compound	symmetry	method	result
CeRe3C2	P6/mmm	r2SCAN	E_form 0.11 eV/atom
CoFe2O2F4	P42/mnm	r²SCAN+U	max. AM spin splitting 0.38 eV; avg. altermagnetic splitting ΔE_avg 0.102 eV